Computed values

rutile tin(IV) oxide (space group P4₂/mnm), Cd replacing Sn (Cd_Sn), charge +1, spin 3/2, about C1 symmetry, nucleus: Sn with 6 O at 2.01 to 2.11 Å, 2.11 Å from the atom with the most spin, mean of 2 alike / HSE06 hybrid DFT (remark: the isotropic part lacks core polarization) / smallest-magnitude principal value of the ¹¹⁹Sn hyperfine tensor 82.9 MHz / intermediate-magnitude principal value of the ¹¹⁹Sn hyperfine tensor 84.9 MHz / principal ¹¹⁹Sn hyperfine coupling constant of largest magnitude 89.0 MHz